At the r²SCAN level, InP:Ca (F-43m, [Ca] = 1.2×10²¹ cm⁻³, 6.25% of the In sublattice) (periodic array of neutral dopants, at the undoped r2SCAN+rVV10 lattice, site symmetry -43m) (remark: not checked against measurements) shows a mean nearest-neighbour distance of calcium of 2.722 Å, a displacement of the Ca atom from its ideal lattice site of 0.00 Å and a mean bond distance between the atom to be replaced and its first neighbours in the perfect host crystal of 2.549 Å.